r2SCAN predicts that O at the Σ13 (431)[-111] symmetric tilt grain boundary in bcc Mo (one solute atom per 1.01 nm²) (remark: not checked against measurements) has a surface binding energy of the solute relative to an interstitial site in bulk Mo, negative for binding, at the most stable site on either fracture surface of -4.20 eV. scalar-relativistic ωB97M-V gives a neutral Rb atom interacting with a neutral Os atom in vacuum (lowest-energy electronic solution found, vs. two non-interacting atoms) (remark: not checked against measurements) an interaction energy at a separation of 0.8 Å of 595.8 eV, an interaction energy at a separation of 0.9 Å of 367.3 eV and an interaction energy at a separation of 1 Å of 229.6 eV. HSE06-D3(BJ)//r2SCAN+rVV10 gives the reaction O-H* + SiMe3(OMe) → O-SiMe3* + MeOH (SiMe3(OMe) = methoxytrimethylsilane) on amorphous HfO2 with 6.7 OH per nm² (1.19 nm² cell) (remark: r2SCAN+rVV10 missed its lab check on barriers; one patch of a glass that a learned potential made) an activation energy from the adsorbed state of 1.12 eV and a ΔETS (vs. separated reactants) of -0.27 eV. ωB97M-V//r2SCAN+rVV10 with a CCSD(T) cluster correction gives the etch step (*O)(*Si)(*SiH)SiF + HF(g) + H2O(g) → (*O)(*Si)SiF2 + *SiH2 + H2O(g) (HF breaking the Si-Si dimer bond, with H2O as the proton's relay; O inserted in one of its back bonds) on Si(100)-(2×1):H with one H on each dimer atom (lateral cell area of 1.18 nm²) (remark: r2SCAN+rVV10 missed its lab check on barriers) an activation barrier relative to the adsorbed state of 1.33 eV, an apparent activation barrier relative to the separated reactants of 0.52 eV and an Ea,rev (from the adsorbed products) of 2.70 eV. transition-state theory on r2SCAN+rVV10 predicts that the reaction Si-O + HBr → Si-Br + H-O of one molecule with one Si-O bond in amorphous SiO2 (at one 1.6 Å bond picked as typical, with the attacked Si bonded to 4 O, and the leaving O to 2 Si at an angle of 165° to the bond) (remark: not checked against measurements; a learned potential made the glass; may be several orders of magnitude too high; the attacked bond doesn't fully break; no tunnelling or back reaction) has a lg k at 25 °C (rate constant k in s⁻¹, reactant molecule already beside the bond) of -26.8 and a log10 of the reaction rate per bond in s⁻¹ at 25 °C, in equilibrium with the gas at 1 bar of -27.1. LAK on r2SCAN geometries gives an O atom (bonded to 2 In and 1 Ga; 2.63 Å from the defect) at an O vacancy (charge +2; the missing O was bonded to 2 In and 1 Ga; nearest metals Ga at 1.7 Å, In at 2.5 Å, In at 2.7 Å, Zn at 3.1 Å and In at 3.4 Å) in low-density amorphous structure of InGaZnO₄ at 4.75 grams per cubic centimetre (remark: such values missed their lab check; a learned potential made the glass) a ¹⁷O NMR quadrupolar coupling parameter C_Q of 4.71 MHz. PW6B95-D3(BJ)//ωB97X-D3(BJ) gives the reactant complex of the gas-phase reaction Al(CH3CH(CH3)O)(CH3)2 + Si(OH)(OSiH3)3 → Al(OSi(OSiH3)3)(CH3)2 + CH3CH(CH3)OH (singlet; second reactant: a molecular model of a lone silanol; surface modeled: silica) (remark: not checked against measurements) an enthalpy change from the free reactants at 298 K of -100.0 kJ/mol. PBEsol (partly with r2SCAN force constants) + T-matrix and Boltzmann transport gives the point defect Mo_Al in wurtzite AlN (+3 charge state, 1 × 10²⁰ defects per cm³, at 300 K within the relaxation time approximation, excluding scattering by free carriers) (remark: the same calculation in r2SCAN missed its lab check on dopants that give free carriers; the defect's scattering is probably a little low; from a small supercell, whose images affect the defect strongly) a frequency at which the cumulative κL reaches 50% of its total of 2.8 THz and a MFP at the 50% point of the phonon thermal conductivity accumulation function of 500 nm. LAK on r2SCAN geometries gives an In atom (with a share of the trapped electrons; neighbours O at 2.08, 2.10, 2.19, 2.27 and 2.38 Å; nearest metal In at 3.05 Å; 5.49 Å from the defect) at interstitial H (charge -1; as a hydroxyl; nearest metals In at 2.6 Å, Ga at 2.6 Å, In at 2.8 Å, In at 2.8 Å and In at 3.1 Å) in a-InGaO (In:Ga = 3:1) (remark: such values missed their lab check, which had only other elements; a learned potential made the glass; it may ionize in a larger cell; metals trap two of the electrons, and in HSE06 such forms are almost never as stable as charge +1; includes a lasting rearrangement of the glass) a ¹¹⁵In quadrupolar coupling constant C_Q of -225 MHz and a ηQ of 0.72. ωB97M-V//ωB97X-D3(BJ) gives the gas-phase dissociation SiH3(NC4H8)⁺ → SiH3 + NC4H8⁺ (rearranged) (ligand: pyrrolidino) (remark: not checked against measurements) an energy of dissociation at 0 K of 1.23 eV. PBE0-D3(BJ)//ωB97X-D3(BJ) gives the gas-phase dissociative electron attachment e⁻ + IrCp(CO) → IrCp⁻ + CO (remark: not checked against measurements; a ground state's spin is unsure) a reaction threshold energy from thermochemistry at 0 K of 2.01 eV. r2SCAN predicts that NbSi₂ (P6₂22) (remark: not checked against measurements) has a bulk Sharvin conductance per unit area in the [10-10] direction at room temperature of 0.344 ×10¹⁵ S/m². HSE06 on r2SCAN geometries gives an O atom (bonded to 4 Zn; 2.94 Å from the defect) at an O vacancy holding one H (charge -1; as H on metal; the missing O was bonded to 1 In and 3 Zn; nearest metals Zn at 1.8 Å, Zn at 2.2 Å, In at 2.3 Å, Zn at 2.5 Å and Zn at 3.1 Å) in a-InZnO (In:Zn = 1:5) (remark: such values missed their lab check; a learned potential made the glass; it may ionize in a larger cell; metals trap two of the electrons, and in HSE06 such forms are almost never as stable as charge +1) a ¹⁷O NMR quadrupolar coupling parameter C_Q of -2.80 MHz. dielectric-dependent range-separated hybrid r2SCAN gives In adatom defect on a suspended 1T-HfS₂ monolayer (remark: the defect holds the carrier little better than the perfect sheet does; such values missed their lab check) an E(2+/+) - E_VBM of 0.00 eV, an E_CBM - E(2+/+) of 3.05 eV and an ε(+2/+1) − E_vac of -7.49 eV. ωB97M-V//r2SCAN+rVV10 predicts that the CF₂/β-Ga₂O₃(010) adsorption system, bare surface (coverage 0.73 per nm², reacted: split into CF (on Ga and O) and F (on Ga), 1 C-F bond opened) (remark: not checked against measurements; the surface is metastable, as it has a lower form; other products may be lower) has an energy change on reactive adsorption of the gas-phase molecule (negative if exothermic) of -4.34 eV. HSE06-D3(BJ)//r2SCAN+rVV10 with a ωB97M-V cluster correction predicts that the reaction SiH3* + H* → SiH2* + H2(g) (elimination from an adsorbed fragment; the group's H leaves with the other site's H, and its Si atom bonds to that site) at neighbouring atoms of two dimers in one row (Ge-SiH3 and Ge-H) on otherwise H-covered Si(001)-2×1 (2.36 nm² cell) (remark: not checked against measurements) has a reaction energy to the separated products of 1.19 eV, a reaction energy, final state = products on the surface before desorption of 1.12 eV and a desorption energy of the gas-phase product of 0.07 eV.